{"compound": "ε-Ti2N", "system": "Nb_Ti defect, sublattice concentration 1/16", "method": "HSE06", "mean density of states in a window of roughly ±0.4 eV centred on EF [states/eV per atom]": 0.344}
{"compound": "CoTlF6", "space_group": "R-3", "system": "Ir_Co defect, sublattice concentration 1/4", "method": "vdW-DF-C09", "remark": "doubtful: it includes the strain energy of another functional's geometry", "substitution energy E_sub [eV]": 0.89}
{"compound": "Al3Fe4V", "space_group": "P4/mmm", "system": "Sn_Al defect (site 2 of 2), sublattice concentration 1/12", "method": "MS-B86bl", "remark": "doubtful", "total spin moment per cell [μB]": 4.252}
{"compound": "chalcopyrite CdGeAs2", "system": "Lu_Cd defect, sublattice concentration 1/8", "method": "optB86b-vdW", "remark": "doubtful: it includes the strain energy of another functional's geometry", "substitution energy E_sub [eV]": -0.73}
{"compound": "TaLuO4", "space_group": "C2/m", "method": "HSE06", "min. internuclear distance [Å]": 1.819}
{"compound": "GaAlTl16", "space_group": "C2/m", "method": "r2SCAN", "volume [A^3/atom]": 28.9}
{"compound": "Cu10RhIn", "space_group": "Cm", "method": "optPBE-vdW", "remark": "doubtful: it includes the strain energy of another functional's geometry", "RhCu5–InCu5 mixing energy (Amm2 endmembers as reference) [meV/atom]": -45.86}
{"compound": "Al5InBa5", "space_group": "P-6m2", "system": "V_Ba^× defect (5-fold site), 33 atoms per supercell", "method": "HSE06", "mean density of states in a window of roughly ±0.4 eV centred on EF [states/eV per atom]": 0.575}